{"formula": "orthorhombic Lu(CO3)(OH)", "sg": "P212121", "xc": "r²SCAN shifted to the HSE06 gap", "long-wavelength refractive index": 1.75, "electronic part of the relative permittivity (εel)": 3.06, "refractive index at 589 nm": 1.77, "birefringence in the long-wavelength limit": 0.059, "optical anisotropy Δn (589 nm)": 0.062, "reciprocal dispersive power": 66}
{"formula": "GaZrSbO6", "sg": "P42nm", "xc": "r²SCAN shifted to the HSE06 gap", "long-wavelength refractive index": 1.98, "electronic part of the relative permittivity (εel)": 3.92, "refractive index at 589 nm": 2.02, "birefringence in the long-wavelength limit": 0.104, "optical anisotropy Δn (589 nm)": 0.108, "reciprocal dispersive power": 40}
{"formula": "Fr2SnAt2Cl2", "sg": "I4/mmm", "xc": "r²SCAN+rVV10 shifted to the HSE06 gap", "long-wavelength refractive index": 2.14, "electronic part of the relative permittivity (εel)": 4.57, "refractive index at 589 nm": 2.57, "birefringence in the long-wavelength limit": 0.155, "optical anisotropy Δn (589 nm)": 0.174, "direct absorption onset at α = 1 μm⁻¹ [eV]": 2.06}
{"formula": "monoclinic magnesium vanadium oxide (MgV4O8)", "sg": "C2", "xc": "r²SCAN+U shifted to the HSE06 gap", "long-wavelength refractive index": 2.30, "electronic part of the relative permittivity (εel)": 5.31, "refractive index at 589 nm": 3.02, "birefringence in the long-wavelength limit": 0.233, "optical anisotropy Δn (589 nm)": 0.715, "direct absorption onset at α = 1 μm⁻¹ [eV]": 2.09}
{"formula": "monoclinic CdFe(SO4)2", "sg": "C2/m", "xc": "r²SCAN+U shifted to the HSE06 gap", "long-wavelength refractive index": 1.70, "electronic part of the relative permittivity (εel)": 2.90, "refractive index at 589 nm": 1.72, "birefringence in the long-wavelength limit": 0.027, "optical anisotropy Δn (589 nm)": 0.028, "reciprocal dispersive power": 57}
{"formula": "CaMgSi", "sg": "Pnma", "xc": "r²SCAN shifted to the HSE06 gap", "long-wavelength refractive index": 3.95, "electronic part of the relative permittivity (εel)": 15.6, "refractive index at 589 nm": 5.13, "birefringence in the long-wavelength limit": 0.202, "optical anisotropy Δn (589 nm)": 1.005, "direct absorption onset at α = 1 μm⁻¹ [eV]": 1.09}
{"formula": "monoclinic calcium bismuth iodide (Ca4BiI5)", "sg": "C2/m", "xc": "r²SCAN+rVV10 shifted to the HSE06 gap", "long-wavelength refractive index": 2.18, "electronic part of the relative permittivity (εel)": 4.76, "refractive index at 589 nm": 2.38, "birefringence in the long-wavelength limit": 0.040, "optical anisotropy Δn (589 nm)": 0.171, "direct absorption onset at α = 1 μm⁻¹ [eV]": 2.02}
{"formula": "monoclinic francium copper hydride (Fr2CuH3)", "sg": "C2/c", "xc": "r²SCAN shifted to the HSE06 gap", "long-wavelength refractive index": 1.91, "electronic part of the relative permittivity (εel)": 3.63, "refractive index at 589 nm": 2.03, "birefringence in the long-wavelength limit": 0.023, "optical anisotropy Δn (589 nm)": 0.030, "direct absorption onset at α = 1 μm⁻¹ [eV]": 2.58}
{"formula": "Cs4BrCl3", "sg": "Cmmm", "xc": "r²SCAN+rVV10 shifted to the HSE06 gap", "long-wavelength refractive index": 1.59, "electronic part of the relative permittivity (εel)": 2.53, "refractive index at 589 nm": 1.61, "birefringence in the long-wavelength limit": 0.000, "optical anisotropy Δn (589 nm)": 0.001, "reciprocal dispersive power": 45}
{"formula": "orthorhombic C12H16F6O6", "sg": "P21212", "xc": "r²SCAN+rVV10 shifted to the HSE06 gap", "long-wavelength refractive index": 1.50, "electronic part of the relative permittivity (εel)": 2.25, "refractive index at 589 nm": 1.51, "birefringence in the long-wavelength limit": 0.039, "optical anisotropy Δn (589 nm)": 0.040, "reciprocal dispersive power": 76}
{"formula": "tetragonal radium lanthanum chromium oxide (RaLa2Cr2O7)", "sg": "I4/mmm", "xc": "r²SCAN+U shifted to the HSE06 gap", "long-wavelength refractive index": 2.14, "electronic part of the relative permittivity (εel)": 4.59, "refractive index at 589 nm": 2.19, "birefringence in the long-wavelength limit": 0.053, "optical anisotropy Δn (589 nm)": 0.059, "reciprocal dispersive power": 32}
{"formula": "Cu2ZnSiTe2S2", "sg": "Fmm2", "xc": "r²SCAN shifted to the HSE06 gap", "long-wavelength refractive index": 2.86, "electronic part of the relative permittivity (εel)": 8.16, "refractive index at 589 nm": 3.14, "birefringence in the long-wavelength limit": 0.171, "optical anisotropy Δn (589 nm)": 0.500, "direct absorption onset at α = 1 μm⁻¹ [eV]": 1.47}
{"formula": "trigonal lead uranium niobium oxide (PbUNbO6)", "sg": "P-31c", "xc": "r²SCAN+U shifted to the HSE06 gap", "long-wavelength refractive index": 2.17, "electronic part of the relative permittivity (εel)": 4.70, "refractive index at 589 nm": 2.24, "birefringence in the long-wavelength limit": 0.154, "optical anisotropy Δn (589 nm)": 0.166, "reciprocal dispersive power": 23}
{"formula": "monoclinic cesium thallium beryllium fluoride (CsTlBeF4)", "sg": "P21/m", "xc": "r²SCAN shifted to the HSE06 gap", "long-wavelength refractive index": 1.63, "electronic part of the relative permittivity (εel)": 2.67, "refractive index at 589 nm": 1.66, "birefringence in the long-wavelength limit": 0.032, "optical anisotropy Δn (589 nm)": 0.041, "reciprocal dispersive power": 37}
{"formula": "triclinic C14H12BrClOS", "sg": "P1", "xc": "r²SCAN+rVV10 shifted to the HSE06 gap", "long-wavelength refractive index": 1.80, "electronic part of the relative permittivity (εel)": 3.25, "refractive index at 589 nm": 1.85, "birefringence in the long-wavelength limit": 0.117, "optical anisotropy Δn (589 nm)": 0.134, "reciprocal dispersive power": 25}
{"formula": "Rb2CrCl4", "sg": "Cmce", "xc": "r²SCAN+U+rVV10 shifted to the HSE06 gap", "long-wavelength refractive index": 1.76, "electronic part of the relative permittivity (εel)": 3.11, "refractive index at 589 nm": 1.88, "birefringence in the long-wavelength limit": 0.161, "optical anisotropy Δn (589 nm)": 0.301, "reciprocal dispersive power": 4.9}